Simulation summary

According to r2SCAN+rVV10, P2O3S2 (P321) has a density ρ of 2.10 g/cm³ and an E_coh per atom of 4.45 eV atom⁻¹.

According to DFT-r2SCAN, InRh4As3 (Imm2) has a density ρ of 9.50 g/cm³, an energy above the convex hull of competing phases of -3 meV/atom, an E_coh per atom of 4.64 eV atom⁻¹ and a density of states at the Fermi level of 0.24 per eV per atom.

At the DFT-PBEsol level, InTl2Ca (P4/mmm) shows a density ρ of 8.88 g/cm³ and a density of states at the Fermi level of 0.51 per eV per atom.

At the DFT-r2SCAN level, rock-salt europium monosulfide (Fm-3m) shows a density ρ of 6.03 g/cm³, an energy above the convex hull of competing phases of -540 meV/atom, an E_coh per atom of 5.02 eV atom⁻¹ and a density of states at the Fermi level of 0.33 per eV per atom. When it is measured, the density is 5.75 g/cm³ (cubic, theoretical density) and the cohesive energy is 204.8 kcal/mol (298 K).

According to DFT-PBE, OsCeSi (I4_1md) has a density ρ of 9.65 g/cm³, an energy above the convex hull of competing phases of 112 meV/atom, an E_coh per atom of 6.29 eV atom⁻¹ and a density of states at the Fermi level of 1.23 per eV per atom.

At the DFT-r2SCAN level, GaRbO2 (Pbca) shows a density ρ of 4.80 g/cm³, an energy above the convex hull of competing phases of -84 meV/atom and an E_coh per atom of 4.33 eV atom⁻¹.

At the DFT-r2SCAN level, Sc2TlC (R-3m) shows a density ρ of 6.83 g/cm³, an energy above the convex hull of competing phases of -1 meV/atom, an E_coh per atom of 5.07 eV atom⁻¹ and a density of states at the Fermi level of 0.26 per eV per atom.

According to DFT-r2SCAN, Ga2Ni2Ge (P-3m1) has a density ρ of 7.99 g/cm³, an energy above the convex hull of competing phases of 51 meV/atom, an E_coh per atom of 4.08 eV atom⁻¹ and a density of states at the Fermi level of 0.27 per eV per atom.